Simulation summary

Formula; Symmetry; Case; Theory; Relative RPA total energy of the chalcopyrite-type structure [meV per atom]; abs(ΔE_RPA) vs. the chalcopyrite phase [meV per atom]
Bi2SnHg; R-3m, no. 166; type: chalcopyrite; the RPA on a second structure type (on r²SCAN's orbitals); 65; 65